Simulation summary

1. Hf2N2S in P63/mmc, (11-20) surface, 3.6 Å film: revPBE calculated lowest direct bandgap 1.157 eV